Computed values

- cubic ZrRu (110) on a high-temperature BaGeO3 (001) substrate: r2SCAN+rVV10 (remark: this method failed a lab check: work of separation) work of separation per unit area 1.44 J/m2
- Cmcm TiSi2(010) on Fd-3m Ge(100): r2SCAN+rVV10 shortest interatomic distance across the interface 2.54 Å, interfacial dipole -0.73 eV
- K0.5Ag0.5NbO3/KNbO3 on KNbO3(001): a dielectric-dependent hybrid+SOC (remark: this method failed a lab check: barrier for electrons) band offset CBM(KNbO3) − CBM(K0.5Ag0.5NbO3) -0.081 eV
- LaNi5/GaN (000-1): r2SCAN interfacial energy 0.98 J/m2
- cubic Laves phase YRh2 (110) on a cubic FeSi (110) substrate: r2SCAN+rVV10 shortest interatomic distance across the interface 2.26 Å, interfacial dipole -1.10 eV
- In0.125Al0.875N/Al0.875Ga0.125N on GaN(0001): HSE06+SOC (remark: this method failed a lab check: barrier for holes) band offset VBM(In0.125Al0.875N) − VBM(Al0.875Ga0.125N) -0.034 eV
- TiAl (101)/YF3 (001): r2SCAN+rVV10 equilibrium interfacial distance d_0 1.49 Å
- fcc Co (111) on a trigonal SnSe2 (0001) substrate: r2SCAN+rVV10 shortest interatomic distance across the interface 2.22 Å, interfacial dipole -0.20 eV